Calculated properties

We ran DFT (r2SCAN) on the W interstitial in sinoite (Si₂ON₂) and found that its r_min(W–O), charge state q = +2 is 2.20 Å, its r_min(W–N), charge state q = +1 is 2.21 Å, its r_min(W–N), charge state q = 0 is 2.19 Å, its r_min(W–N), charge state q = -1 is 2.21 Å, its r_min(W–N), charge state q = -2 is 2.18 Å and its r_min(W–N), charge state q = -3 is 2.24 Å.